First-principles data

formula; symmetry; system; functional; remark; isotropic hyperfine coupling constant of ¹⁷⁷Hf [MHz]; ¹⁷⁷Hf anisotropic hyperfine parameter b (A∥ = a + 2b) [MHz]
monoclinic HfO2; P21/c; F on O's site next to Nb on Hf's site, charge +1, spin 1/2, on the O site with 3 Hf at a mean 2.08 Å, about C1 symmetry, nucleus: Hf with 7 O at 2.04 to 2.25 Å, 3.37 Å from the atom with the most spin; DFT-HSE06; "hardly checked against measurements for such a metal; the isotropic part lacks core polarization"; 17.4; 0.54